formula & space group & method & remark & result \\
\hline
orthorhombic La₂PtCu & Amm2 & hybrid DFT (HSE06) & doubtful: it includes the strain energy of another functional's geometry & heat of formation -0.72 eV per atom \\
trigonal PdAgNiSn₂ & P3m1 & SevenNet-0 (machine-learned potential) & - & C11 106.8 GPa; C12 108.7 GPa; C13 81.77 GPa; C33 144.8 GPa; C44 5.88 GPa \\